Simulation summary

Task: estimate the PBEsol result for rocksalt hafnium mononitride (at 8 GPa).
Answer: electronic density of states near the Fermi level (within about 0.2 eV) 0.291 states/eV per atom and average Fermi velocity 11.27 10⁵ m/s